DFT results

magnesium oxide (MgO), gallium substitutional on magnesium complexed with a titanium substitutional on magnesium, most stable configuration of each charge state
functional: HSE
remark: the pair may not be bound; the supercell may bias an open shell's anisotropy; not checked against measurements
defect level E(+2/+1) − Ev, hydrostatic strain with ΔV/V₀ = -1.5%: 4.550 eV
defect level E(+2/+1) − Ev, hydrostatic strain with ΔV/V₀ = +1.5%: 4.543 eV
(+2/+1) transition level above the valence band maximum under -2% biaxial (001) in-plane strain, for the lowest-energy orientation: 4.499 eV
(+2/+1) transition level above the valence band maximum under +2% biaxial (001) in-plane strain, for the lowest-energy orientation: 4.553 eV
(+2/+1) charge transition level above the VBM at -1% strain under uniaxial stress along [110], most favorable defect orientation: 4.511 eV
(+2/+1) charge transition level above the VBM at +1% strain under uniaxial stress along [110], most favorable defect orientation: 4.496 eV

ordered Hf₀.₅Zr₀.₅O₂ (space group Pc), magnesium substitutional on hafnium complexed with a scandium substitutional on hafnium, ordered phase of the alloy, minimum-energy defect configuration at each q
functional: HSE
remark: the pair may not be bound; its two charges lie on unlike sites or axes; not checked against measurements
defect level E(-1/-3) − Ev, hydrostatic strain with ΔV/V₀ = -1.5%: 1.689 eV
defect level E(-1/-3) − Ev, hydrostatic strain with ΔV/V₀ = +1.5%: 1.663 eV
ε(-1/-3) − E_VBM at -2% biaxial (001) strain: 1.739 eV
ε(-1/-3) − E_VBM at +2% biaxial (001) strain: 1.615 eV
ε(-1/-3) − E_VBM under [100] uniaxial stress at -1% strain: 1.687 eV
ε(-1/-3) − E_VBM under [100] uniaxial stress at +1% strain: 1.660 eV